First-principles data

According to PBEsol, HfAs [Fm-3m] has a logarithmic mean energy of the phonons that couple of 8.7 meV, a London penetration depth without defects of 42 nm, a coherence length without defects of 109 nm, a spread of the superconducting gap over the Fermi surface of 62 % and a product of λ and the phonons' mean square energy of 126 meV².